Computed values

Within DFT (r2SCAN), HfSSe [P3m1] is found to have a calculated energy gap of 0.9 eV.
Within EAM (force field), Pt is found to have a longitudinal wave speed cL in a polycrystal of 4.111 km s⁻¹, a polycrystalline shear wave velocity of 1.700 km s⁻¹ and a Debye temperature (elastic) of 231.9 K. When it is measured, the longitudinal speed of sound is 4080 m/s, or 4.08 km/s (fcc, 293 K), the transverse speed of sound is 1.67 km/s (polycrystal, 293 K) and the Debye temperature is 225 K (fcc, 298 K).